Computed values

amorphous indium gallium oxide with an atomic In:Ga ratio of 1:2, In atom (neighbours O at 2.02, 2.07, 2.10, 2.20 and 2.30 Å; nearest metal Ga at 3.01 Å; 2.72 Å from the defect) at an O vacancy (charge +2; the missing O was bonded to 3 In and 1 Ga; nearest metals Ga at 2.3 Å, In at 2.3 Å, In at 2.4 Å, In at 2.7 Å and Ga at 2.9 Å)
functional: DFT-r2SCAN
remark: not checked against measurements; a learned potential made the glass; without the cell's charged background, about 0.2 eV higher per unit of positive charge; with the core hole its sign may differ
initial-state In 1s binding-energy shift (relative to its element's mean in the defect-free film): 0.09 eV
initial-state In 1s binding-energy shift (relative to the same atom without the defect): 0.20 eV

amorphous indium gallium zinc oxide with an atomic ratio of In:Ga:Zn = 5:1:3, In atom (bonded to 6 O; 3.92 Å from the defect) at an O vacancy (charge +2; the missing O was bonded to 2 In and 2 Zn; nearest metals In at 2.3 Å, In at 2.5 Å, Zn at 2.5 Å, Zn at 2.7 Å and Zn at 2.8 Å)
functional: DFT-r2SCAN
remark: not checked against measurements; a learned potential made the glass; includes a lasting rearrangement of the glass; without the cell's charged background, about 0.2 eV higher per unit of positive charge; with the core hole its sign may differ
initial-state In 1s binding-energy shift (relative to its element's mean in the defect-free film): -0.23 eV
initial-state In 1s binding-energy shift (relative to the same atom without the defect): 0.43 eV

amorphous indium gallium zinc oxide with an atomic ratio of In:Ga:Zn = 1:2:1, In atom (bonded to 5 O; 3.66 Å from the defect) at an O vacancy holding two H (charge +2; as one H on metal and a hydroxyl; the missing O was bonded to 2 Ga and 1 Zn; nearest metals Ga at 1.7 Å, Zn at 2.1 Å, Ga at 2.9 Å, Ga at 3.1 Å and Zn at 3.3 Å)
functional: DFT-r2SCAN
remark: not checked against measurements; a learned potential made the glass; includes a lasting rearrangement of the glass; without the cell's charged background, about 0.2 eV higher per unit of positive charge; with the core hole its sign may differ
initial-state In 1s binding-energy shift (relative to its element's mean in the defect-free film): 0.06 eV
initial-state In 1s binding-energy shift (relative to the same atom without the defect): -0.02 eV

amorphous indium gallium oxide with an atomic In:Ga ratio of 3:1, In atom (bonded to 5 O; to 6 O without the defect; 2.77 Å from the defect) at an O vacancy holding one H (charge +1; as H on metal; the missing O was bonded to 3 In and 1 Ga; nearest metals Ga at 1.8 Å, In at 2.2 Å, In at 2.3 Å, In at 2.8 Å and Ga at 3.4 Å)
functional: DFT-r2SCAN
remark: not checked against measurements; a learned potential made the glass; without the cell's charged background, about 0.2 eV higher per unit of positive charge; with the core hole its sign may differ
initial-state In 1s binding-energy shift (relative to its element's mean in the defect-free film): 0.08 eV
initial-state In 1s binding-energy shift (relative to the same atom without the defect): 0.10 eV

amorphous In-Ga-Zn oxide (In:Ga:Zn = 10:1:1), In atom (with a share of the trapped electrons; neighbours O at 2.12, 2.12, 2.23 and 2.23 Å; nearest metal In at 2.88 Å; 3.61 Å from the defect) at an O vacancy (charge 0; the missing O was bonded to 3 In; nearest metals In at 2.1 Å, In at 2.2 Å, In at 2.8 Å, In at 3.6 Å and In at 3.6 Å)
functional: DFT-r2SCAN
remark: not checked against measurements; a learned potential made the glass; it may ionize in a larger cell; includes a lasting rearrangement of the glass; with the core hole its sign may differ
initial-state In 1s binding-energy shift (relative to its element's mean in the defect-free film): 0.53 eV
initial-state In 1s binding-energy shift (relative to the same atom without the defect): 0.68 eV

amorphous In-Ga-Zn oxide (In:Ga:Zn = 2:3:1), In atom (bonded to 6 O; 3.82 Å from the defect) at an O vacancy holding two H (charge +2; as one H on metal and a hydroxyl; the missing O was bonded to 1 In, 2 Ga and 1 Zn; nearest metals Ga at 1.8 Å, Ga at 2.3 Å, In at 2.4 Å, Zn at 2.8 Å and Ga at 3.4 Å)
functional: DFT-r2SCAN
remark: not checked against measurements; a learned potential made the glass; without the cell's charged background, about 0.2 eV higher per unit of positive charge; with the core hole its sign may differ
initial-state In 1s binding-energy shift (relative to its element's mean in the defect-free film): -0.53 eV
initial-state In 1s binding-energy shift (relative to the same atom without the defect): 0.00 eV

amorphous indium gallium zinc oxide with an atomic ratio of In:Ga:Zn = 2:1:3, In atom (bonded to 6 O; 3.71 Å from the defect) at an O vacancy (charge +2; the missing O was bonded to 1 In, 1 Ga and 2 Zn; nearest metals Zn at 2.2 Å, Ga at 2.3 Å, Zn at 2.4 Å, In at 2.6 Å and Zn at 3.4 Å)
functional: DFT-r2SCAN
remark: not checked against measurements; a learned potential made the glass; without the cell's charged background, about 0.2 eV higher per unit of positive charge; with the core hole its sign may differ
initial-state In 1s binding-energy shift (relative to its element's mean in the defect-free film): -0.06 eV
initial-state In 1s binding-energy shift (relative to the same atom without the defect): 0.04 eV

amorphous In₂O₃, In atom (bonded to 6 O; to 5 O without the defect; 3.51 Å from the defect) at an O vacancy holding one H (charge +1; as H on metal; the missing O was bonded to 3 In; nearest metals In at 2.1 Å, In at 2.2 Å, In at 2.3 Å, In at 3.1 Å and In at 3.2 Å)
functional: DFT-r2SCAN
remark: not checked against measurements; a learned potential made the glass; without the cell's charged background, about 0.2 eV higher per unit of positive charge; with the core hole its sign may differ
initial-state In 1s binding-energy shift (relative to its element's mean in the defect-free film): -0.51 eV
initial-state In 1s binding-energy shift (relative to the same atom without the defect): -0.26 eV

amorphous indium gallium zinc oxide with an atomic ratio of In:Ga:Zn = 5:1:6, In atom (with a share of the trapped electrons; neighbours O at 2.05, 2.18 and 2.21 Å; nearest metal In at 2.90 Å; 2.69 Å from the defect) at an O vacancy holding one H (charge -1; as H on metal; the missing O was bonded to 1 In and 2 Zn; nearest metals Zn at 1.9 Å, Zn at 2.0 Å, In at 2.4 Å, In at 2.7 Å and Zn at 2.8 Å)
functional: DFT-r2SCAN
remark: not checked against measurements; a learned potential made the glass; metals trap two of the electrons, and in HSE06 such forms are almost never as stable as charge +1; without the cell's charged background, about 0.2 eV higher per unit of positive charge; with the core hole its sign may differ
initial-state In 1s binding-energy shift (relative to its element's mean in the defect-free film): 0.81 eV
initial-state In 1s binding-energy shift (relative to the same atom without the defect): 0.20 eV

amorphous indium gallium oxide with an atomic In:Ga ratio of 1:1, In atom (bonded to 5 O; 3.86 Å from the defect) at an O vacancy with one H 2.4 Å away (charge -1; as H on metal; the missing O was bonded to 1 In and 2 Ga; the metals nearest to the vacant site are Ga at 1.3 Å, In at 1.9 Å, Ga at 2.2 Å, Ga at 3.6 Å and In at 3.6 Å)
functional: DFT-r2SCAN
remark: not checked against measurements; a learned potential made the glass; metals trap two of the electrons, and in HSE06 such forms are almost never as stable as charge +1; without the cell's charged background, about 0.2 eV higher per unit of positive charge; with the core hole its sign may differ
initial-state In 1s binding-energy shift (relative to its element's mean in the defect-free film): -0.11 eV
initial-state In 1s binding-energy shift (relative to the same atom without the defect): 0.09 eV

amorphous In-Ga-Zn oxide (In:Ga:Zn = 1:4:1), In atom (bonded to 5 O; to 6 O without the defect; 3.15 Å from the defect) at interstitial H (charge +1; as a hydroxyl; nearest metals Ga at 2.4 Å, Ga at 2.4 Å, Zn at 2.4 Å, Ga at 2.8 Å and Zn at 3.1 Å)
functional: DFT-r2SCAN
remark: not checked against measurements; a learned potential made the glass; without the cell's charged background, about 0.2 eV higher per unit of positive charge; with the core hole its sign may differ
initial-state In 1s binding-energy shift (relative to its element's mean in the defect-free film): 0.60 eV
initial-state In 1s binding-energy shift (relative to the same atom without the defect): 0.31 eV

amorphous In-Zn oxide (In:Zn = 1:2), In atom (bonded to 6 O; 2.20 Å from the defect) at an O vacancy (charge +2; the missing O was bonded to 2 In and 2 Zn; nearest metals In at 2.2 Å, Zn at 2.2 Å, In at 2.3 Å, Zn at 2.8 Å and Zn at 3.4 Å)
functional: DFT-r2SCAN
remark: not checked against measurements; a learned potential made the glass; without the cell's charged background, about 0.2 eV higher per unit of positive charge; with the core hole its sign may differ
initial-state In 1s binding-energy shift (relative to its element's mean in the defect-free film): 0.16 eV
initial-state In 1s binding-energy shift (relative to the same atom without the defect): -0.05 eV

amorphous indium gallium zinc oxide with an atomic ratio of In:Ga:Zn = 3:2:1, In atom (bonded to 6 O; 3.40 Å from the defect) (the lower in shift of 2 such) at an O vacancy holding one H (charge +1; as H on metal; the missing O was bonded to 2 In and 1 Ga; nearest metals In at 1.9 Å, In at 2.1 Å, Ga at 2.7 Å, Ga at 3.1 Å and Ga at 3.4 Å)
functional: DFT-r2SCAN
remark: not checked against measurements; a learned potential made the glass; without the cell's charged background, about 0.2 eV higher per unit of positive charge; with the core hole its sign may differ
initial-state In 1s binding-energy shift (relative to its element's mean in the defect-free film): -0.49 eV
initial-state In 1s binding-energy shift (relative to the same atom without the defect): -0.09 eV

amorphous indium gallium zinc oxide with an atomic ratio of In:Ga:Zn = 1:3:2, In atom (neighbours O at 2.08, 2.09, 2.10, 2.13 and 2.22 Å; nearest metal Zn at 3.11 Å), defect-free, quenched sample 6
functional: DFT-r2SCAN
remark: not checked against measurements; a learned potential made the glass
initial-state In 1s binding-energy shift (relative to its element's mean in the defect-free film): 0.01 eV

amorphous indium gallium zinc oxide with an atomic ratio of In:Ga:Zn = 3:1:1, In atom (bonded to 5 O; 3.97 Å from the defect) at an O vacancy with one H 2.8 Å away (charge -1; as H on metal; the missing O was bonded to 3 In and 1 Ga; the metals nearest to the vacant site are Ga at 1.4 Å, In at 2.0 Å, In at 2.5 Å, In at 3.6 Å and Ga at 3.9 Å)
functional: DFT-r2SCAN
remark: not checked against measurements; a learned potential made the glass; metals trap two of the electrons, and in HSE06 such forms are almost never as stable as charge +1; without the cell's charged background, about 0.2 eV higher per unit of positive charge; with the core hole its sign may differ
initial-state In 1s binding-energy shift (relative to its element's mean in the defect-free film): 0.10 eV
initial-state In 1s binding-energy shift (relative to the same atom without the defect): -0.04 eV

amorphous indium gallium oxide with an atomic In:Ga ratio of 1:5, In atom (neighbours O at 2.01, 2.13, 2.14, 2.16 and 2.23 Å; nearest metal In at 3.15 Å), defect-free, quenched sample 5
functional: DFT-r2SCAN
remark: not checked against measurements; a learned potential made the glass
initial-state In 1s binding-energy shift (relative to its element's mean in the defect-free film): 0.09 eV